Simulation summary

Compound & Theory & Thermodynamically stable charge state with the Fermi level at mid-gap [e] & Sole thermodynamically stable charge [e] \\
\hline
Te-for-Se substitution in a freestanding 2H-phase MoSe2 monolayer & dielectric-dependent range-separated hybrid r²SCAN & 0.00 & 0.00 \\